{"formula": "CN3Nb2Ti2", "sg": "P4mm", "case": "(110)-oriented surface, 10.8 Å thick layer", "xc": "r²SCAN+rVV10", "surface energy [J/m2]": 1.65}
{"formula": "lanthanum manganese oxide", "sg": "R-3c", "xc": "HISS", "net moment [μB/atom]": 0.80}
{"formula": "As2GaIn5Sb4", "sg": "Pm", "case": "substitutional germanium on the antimony site (Ge_Sb) (site 4 of 4), 1 of 8 replaced", "xc": "DFT-HSE06", "substitution energy [eV]": 0.53}
{"formula": "LiLuSe2", "sg": "R-3m", "xc": "DFT-r2SCAN", "bulk modulus [GPa]": 46}
{"formula": "ordered SiSe0.75S0.25", "sg": "C2", "xc": "r²SCAN+rVV10", "density [g/cm³]": 3.074, "mean distance to the nearest neighbour [Å]": 2.252, "lattice constant a [Å]": 7.187, "lattice constant b [Å]": 12.43, "lattice constant c [Å]": 4.668, "β of the conventional cell [°]": 98.92}
{"formula": "TbSeO3Cl", "sg": "Pnma", "case": "(010) surface, 3.5 Å film", "xc": "DFT-HSE06", "ionization energy [eV]": 7.97}
{"formula": "Ba3Bi4In2", "sg": "C2/m", "case": "(010)-oriented surface, 4.9 Å thick layer", "xc": "DFT-r2SCAN", "surface energy [J/m2]": 0.50}
{"formula": "Co2RhTi", "sg": "P4/mmm", "xc": "DFT-HSE06", "density of states within about 0.4 eV of the Fermi level [states/eV per atom]": 0.550}
{"formula": "As4Y3Zr", "sg": "Cmmm", "case": "substitutional phosphorus on the arsenic site (P_As) (next to 4 Y and 2 Zr), 1 of 16 replaced", "xc": "MS0", "density of states within about 0.4 eV of the Fermi level [states/eV per atom]": 0.243}
{"formula": "Pt3Ag5", "sg": "R-3m", "case": "neutral Ag vacancy (site 3 of 3), 32-atom cell", "xc": "DFT-HSE06", "density of states within about 0.4 eV of the Fermi level [states/eV per atom]": 0.304}
{"formula": "Ti4P5", "sg": "I4/m", "xc": "DFT-r2SCAN", "density of states within about 0.4 eV of the Fermi level [states/eV per atom]": 0.392}
{"formula": "Fe2PtTa", "sg": "I-4m2", "xc": "DFT-r2SCAN", "net moment [μB/atom]": 1.02}
{"formula": "Fe4Ni5Pt4", "sg": "P-1", "xc": "PBEsol+DMFT", "largest lasting moment of a d shell in the paramagnet [μB]": 2.684, "largest instantaneous moment of a d shell [μB]": 2.874}
{"formula": "I2Mg2Se", "sg": "P-3m1", "xc": "rVV10", "hole mass (harmonic mean over directions) [m_e]": 0.484, "shear modulus (Hill average) [GPa]": 14.67, "Young's modulus (Hill average) [GPa]": 37.34, "elastic constant C11 [GPa]": 67.98, "elastic constant C12 [GPa]": 20.22}
{"formula": "InS2Te", "sg": "R-3m", "xc": "DFT (LDA)", "density of states within about 0.2 eV of the Fermi level [states/eV per atom]": 0.336, "mean Fermi velocity [10⁵ m/s]": 5.526}
{"formula": "CoTi2", "sg": "I4/mmm", "case": "(110)-oriented surface, 10.4 Å thick layer", "xc": "DFT-r2SCAN", "density of states within about 0.2 eV of the Fermi level [states/eV per atom]": 0.790, "spin polarisation near the Fermi level [%]": 13.65, "largest spin moment on one atom [μB]": 1.162}
{"formula": "Zn3Zr2", "sg": "Cmcm", "case": "(001)-oriented surface, 6.3 Å thick layer", "xc": "DFT-r2SCAN", "density of states within about 0.2 eV of the Fermi level [states/eV per atom]": 0.975}
{"formula": "iridium monoboride", "sg": "P4/nmm", "xc": "DFT-r2SCAN", "density of states within about 0.2 eV of the Fermi level [states/eV per atom]": 0.297, "mean Fermi velocity [10⁵ m/s]": 5.659}
{"formula": "SrScSb", "sg": "P4/nmm", "xc": "DFT-HSE06", "density of states within about 0.4 eV of the Fermi level [states/eV per atom]": 0.533}
{"formula": "BaHAt", "sg": "P4/nmm", "xc": "mBEEF", "hole mass (harmonic mean over directions) [m_e]": 0.627}
{"formula": "NbNi", "sg": "P4/mmm", "case": "(110)-oriented surface, 5.7 Å thick layer", "xc": "optB88-vdW", "remark": "doubtful: it includes the strain energy of another functional's geometry", "surface energy [J/m2]": 2.33}
{"formula": "Ge2La3Ni2", "sg": "Immm", "xc": "DFT-PBEsol", "energy of formation [eV/atom]": -0.65}
{"formula": "MgS3SeZn3", "sg": "P3m1", "case": "(11-20)-oriented surface, 3.9 Å thick layer", "xc": "DFT-r2SCAN", "ionization energy [eV]": 6.49}
{"formula": "AuNi2Sn4", "sg": "R-3m", "xc": "MS1", "density of states within about 0.4 eV of the Fermi level [states/eV per atom]": 0.350}